| Compound | Space group | Case | Theory | Vacuum work function [eV] |
|---|---|---|---|---|
| WRu2Os | Cmcm | (221) surface | r²SCAN | 4.92 |